First-principles data

wurtzite-type GaN with yttrium substituted on 16.7% of the cation sites, (0001) film, biaxial strain ε = -2%, one quasi-random cation arrangement in a Ga₄₀Y₈N₄₈ cell; r²SCAN+rVV10 (remark: this method missed its lab check); optical dielectric constant normal to the c-axis 5.66; ε∞,∥ 5.88
(Mg, Ta)-codoped w-GaN with Mg on 4.17% and Ta on 2.08% of cation sites, fully relaxed Ga₄₅Mg₂TaN₄₈ supercell, one special quasi-random structure; GGA-PBEsol (remark: the same calculation in r2SCAN+rVV10 missed its lab check); optical dielectric constant normal to the c-axis 5.90; ε∞,∥ 6.11
wz-AlN with Sc on 25% of all cation sites, ordered into alternate cation layers along c, relaxed lattice, Al₃₆Sc₁₂N₄₈ simulation cell; GGA-PBEsol (remark: the same calculation in r2SCAN+rVV10 missed its lab check); optical dielectric constant normal to the c-axis 5.26; ε∞,∥ 5.40
(Li, In)-codoped w-ZnO with Li on 25% and In on 25% of cation sites, fully relaxed Zn₂₄Li₁₂In₁₂O₄₈ supercell, one special quasi-random structure; r²SCAN (remark: the same calculation in r2SCAN+rVV10 missed its lab check); optical dielectric constant normal to the c-axis 4.22; ε∞,∥ 4.33
wurtzite AlN with Zn on 25% of the cation sites and W on 8.33% of the cation sites, stress-free, one quasi-random Al32Zn12W4N48 cell; HSE (remark: the same calculation in r2SCAN+rVV10 missed its lab check); optical dielectric constant normal to the c-axis 4.97; ε∞,∥ 5.20
wurtzite-type Al₀.₆₇Sc₀.₃₃N with lanthanum substituted on 8.33% of the cation sites, (0001) film, biaxial strain ε = +3%, one quasi-random cation arrangement in an Al₂₈Sc₁₆La₄N₄₈ cell; GGA-PBEsol (remark: the same calculation in r2SCAN+rVV10 missed its lab check); optical dielectric constant normal to the c-axis 6.02; ε∞,∥ 6.31
(Mg, Sn)-codoped w-AlN with Mg on 16.7% and Sn on 16.7% of cation sites, fully relaxed Al₃₂Mg₈Sn₈N₄₈ supercell, one special quasi-random structure; r²SCAN+rVV10 (remark: this method missed its lab check); optical dielectric constant normal to the c-axis 4.71; ε∞,∥ 4.94
Zn/O co-substituted wurtzite GaN (4.17% of cation sites Zn, 4.17% of anion sites O), fully relaxed Ga₄₆Zn₂N₄₆O₂ supercell, one special quasi-random structure; r²SCAN+rVV10 (remark: this method missed its lab check); optical dielectric constant normal to the c-axis 5.35; ε∞,∥ 5.51